{"formula": "MoReS3Te", "sg": "Pm", "xc": "rVV10", "incompressibility [GPa]": 47}
{"formula": "haydeeite (MgH6Cu3O6Cl2)", "case": "neutral Vac_{Cu}, 36-atom cell", "xc": "HLE17", "remark": "doubtful", "total magnetization of the cell [μB]": 1, "largest local spin magnetic moment μ_spin [μB]": 0.602}
{"formula": "zirconium titanium cobalt silicide (ZrTi2Co2Si3)", "sg": "Cmcm", "xc": "BEEF-vdW", "remark": "doubtful: it includes the strain energy of another functional's geometry", "formation energy [eV per atom]": -0.77}
{"formula": "Zr-Zn compound ZrZn3", "sg": "Pm-3m", "xc": "DFT-LDA", "density of electronic states g(E) within roughly 0.4 eV on either side of the Fermi level [states/eV per atom]": 0.661}
{"formula": "brownmillerite Ca2Al2O5", "case": "Bi_{Ca}, 1 in 8", "xc": "GGA-PBEsol", "total magnetization of the cell [μB]": 1, "largest local spin magnetic moment μ_spin [μB]": 0.146}
{"formula": "lithium uranium oxide (Li6UO6)", "sg": "R-3m", "case": "(10-11) surface, 15.5 Å film", "xc": "rVV10+SOC", "ionization potential (IP) [eV]": 4.55}
{"formula": "Mg-Pd-Cu compound Mg6Pd2Cu", "sg": "P-3m1", "case": "(11-20) surface, 4.6 Å film", "xc": "HSE12s", "density of electronic states g(E) within roughly 0.2 eV on either side of the Fermi level [states/eV per atom]": 0.463}
{"formula": "Al7P5Sb2", "sg": "Cm", "case": "Ru_{Al} (site 1 of 7), 1 in 21", "xc": "HSE06 hybrid DFT", "calculated occupied-unoccupied gap [eV]": 0.000}
{"formula": "LaGeI", "sg": "P-3m1", "case": "neutral O_{i}, 24-atom cell", "xc": "r²SCAN+D3(BJ)", "density of electronic states g(E) within roughly 0.4 eV on either side of the Fermi level [states/eV per atom]": 0.233}
{"formula": "Sn2SiGe3", "sg": "P1", "case": "neutral Ge vacancy (site 2 of 6), 24-atom cell, from the pure elements", "xc": "HSE06 hybrid DFT", "remark": "doubtful: it includes the strain energy of another functional's geometry", "ΔEf [eV]": 2.30}
{"formula": "Sc8AsP3Se4", "sg": "R-3m", "xc": "GGA-PBEsol", "formation energy [eV per atom]": -1.68}
{"formula": "Ti5GaSi2", "sg": "I4/mcm", "case": "neutral Ga-on-Ti antisite (11-fold site), 32-atom cell, from the pure elements", "xc": "HSE06 hybrid DFT", "remark": "doubtful: it includes the strain energy of another functional's geometry", "ΔEf [eV]": 1.04}